Calculated properties

Crystal  Space group  Case  Method  Remark  Valence band maximum below the vacuum level [eV]
tetragonal Ca₄GeS₅  I4  (100) facet, 8.9 Å thin film  DFT-PBEsol  -  4.3
scheelite-type GeO₄Zr  -  (101) facet, 4.4 Å thin film  DFT (r2SCAN)  -  7.3
tetragonal Ba₂HfS₂Se₂  I4/mmm  (100) facet, 12.3 Å thin film  DFT (r2SCAN)  -  4.5
tetragonal O₄OsRb₂  I4̄2m  (101) facet, 15.2 Å thin film  sX-LDA  -  4.9
Br₆Ca₂Pb  -  Cl_Br defect (next to 1 Ca and 2 Pb) in a sheet, 1-in-18 replacement  hybrid DFT (HSE06)  -  7.8
rhombohedral Cl₂CoO₈  R3̄  isolated sheet, 1-layer-thick film  DFT (r2SCAN)  -  7.8
rhombohedral Li₆O₆U  R3̄m  (101̄1) facet, 10.3 Å thin film  hybrid DFT (HSE06)  -  5.7
rhombohedral GeP  R3m  isolated sheet, 3L  BEEF-vdW  doubtful  5.3
V3PO7  R3m  (11-20) surface, 12.0 Å film  DFT (r2SCAN)  -  4.5
Sr2YSbO6  P21/c  (010) surface, 11.7 Å film  rev-vdW-DF2  -  5.9
Cs2PbSbH  P21/m  (010) surface, 13.9 Å film  hybrid DFT (HSE06)  doubtful: the run may have ended in a false, metastable or unconverged electronic or spin state  3.1
Sr2ZrSnO6  P21/c  (010) surface, 5.8 Å film  DFT (r2SCAN)  -  5.2